[PBEsol] CaI2 (calcium iodide) in Pnnm, no. 58, under uniaxial strain of +1.6% in the [010] direction, other dimensions fixed: static dielectric constant κ = 8
[PBEsol] wurtzite GaN in P63mc, at 4 GPa: static dielectric constant κ = 10 [experiment: GaN (wurtzite, P63mc) at ambient pressure: static permittivity 10 (average)]